Simulation summary

Calculations on Li2B2Se5 [Cmme] (temperature: 300) with DFT (r2SCAN) yield a proportion of heat-carrying phonon scattering due to four-phonon interactions in an r2SCAN BTE calculation at 300 K of 17 % and a Λ at κ_cum/κ_L = 0.5 (r2SCAN phonon BTE, 300 K) of 7.7 nm.
With DFT (r2SCAN), we obtain for SrPtRh2O6 [Cmcm] (temperature: 300) a proportion of heat-carrying phonon scattering due to four-phonon interactions in an r2SCAN BTE calculation at 300 K of 7 % and a Λ at κ_cum/κ_L = 0.5 (r2SCAN phonon BTE, 300 K) of 57.4 nm.
Calculations on LaZnPO [R-3m] (temperature: 300) with DFT (r2SCAN) yield a proportion of heat-carrying phonon scattering due to four-phonon interactions in an r2SCAN BTE calculation at 300 K of 6 % and a Λ at κ_cum/κ_L = 0.5 (r2SCAN phonon BTE, 300 K) of 75.8 nm.
With DFT (r2SCAN), we obtain for Y2HgS4 [Fd-3m] (temperature: 300) a proportion of heat-carrying phonon scattering due to four-phonon interactions in an r2SCAN BTE calculation at 300 K of 14 % and a Λ at κ_cum/κ_L = 0.5 (r2SCAN phonon BTE, 300 K) of 6.6 nm.
Calculations on NaNbTeS [R3m] (temperature: 300) with DFT (r2SCAN) yield a proportion of heat-carrying phonon scattering due to four-phonon interactions in an r2SCAN BTE calculation at 300 K of 6 % and a Λ at κ_cum/κ_L = 0.5 (r2SCAN phonon BTE, 300 K) of 33.5 nm.
Calculations on Ca3PdO4 [Immm] with r2SCAN+rVV10 yield a proportion of heat-carrying phonon scattering due to four-phonon interactions in an r2SCAN BTE calculation at 300 K of 21 % and a lattice thermal conductivity along the most conductive direction at 300 K (BTE, r2SCAN) of 6.20 W/(m K).
With DFT (r2SCAN), we obtain for SrMgGe2O6 [C2/c] (temperature: 300) a proportion of heat-carrying phonon scattering due to four-phonon interactions in an r2SCAN BTE calculation at 300 K of 4 % and a Λ at κ_cum/κ_L = 0.5 (r2SCAN phonon BTE, 300 K) of 36.2 nm.
Calculations on Ta2O3I4 [C2/m] (temperature: 300) with r2SCAN+rVV10 yield a proportion of heat-carrying phonon scattering due to four-phonon interactions in an r2SCAN BTE calculation at 300 K of 15 % and a Λ at κ_cum/κ_L = 0.5 (r2SCAN phonon BTE, 300 K) of 12.4 nm.